Computed values

According to r2SCAN+rVV10, BiAsO3 in P2_1/m has a me* (7° from [100]) of 0.40 mₑ, an effective electron mass at 7° to the ab-plane normal of 0.69 mₑ and a b-axis electron effective mass of 1.5 mₑ. At the r2SCAN+rVV10 level, Ba3YbInS6 in R-3c shows an atomic volume of 26.2 Å³ per atom. At the r2SCAN meta-GGA level, ScRuIn5 in P4/mmm shows a DOS(EF) of 0.42 per eV per atom. At the r2SCAN meta-GGA level, CrNi3Pt12 in P4/mmm shows a formation energy per atom of -0.15 eV atom⁻¹. According to r2SCAN meta-GGA, Sr2ZnZrS5 in Cmc2_1 has a formation energy per atom of -1.91 eV atom⁻¹. At the r2SCAN meta-GGA level, Nb12MoIn3 in Pmmm shows a dNN(Nb–Nb) of 2.49 angstrom, a nearest-neighbour bond length d(Nb–Mo) of 2.87 angstrom and a nearest-neighbour bond length d(Nb–In) of 2.95 angstrom. At the r2SCAN meta-GGA level, Sc2Au3Zn in P-3m1 shows an imaginary part of the interband dielectric function at 3 eV of 8.3 and an imaginary part of the interband dielectric function at 5 eV of 8.1. At the r2SCAN meta-GGA level, MgPd5As in P4/mmm shows a bare intraband plasma frequency ħω_p of 4.52 eV, an unscreened plasma energy (minimum over polarisation directions) of 4.26 eV, a −Re(ε)/Im(ε) at a wavelength of 633 nm of 0.31, an absorptance averaged over the solar spectrum in the opaque limit of 39 %, a T_vis of a 10 nm film of 22 % and a hyperbolic window width of 0.00 eV.